First-principles data

Calculations on Sc2MgN (11-20) [P6_3/mmc] (6.4 Å thick film) with PET-OMat-S (machine-learned potential) yield a specific surface energy of 1.1 J/m^2.
With DFT-r2SCAN, we obtain for the (11-20) surface of Be2Zn3Se5 [R3m] (5.8 Å film) a specific surface energy of 0.4 J/m^2.
With DFT-r2SCAN, we obtain for Co4WTi5 (110) [P4/mmm] (4.3 Å thick film) a specific surface energy of 2.1 J/m^2.
With r²SCAN+D3(BJ)-ATM, we obtain for CuKO2 (100) [Cmcm] (6.7 Å thick film) a specific surface energy of 0.4 J/m^2.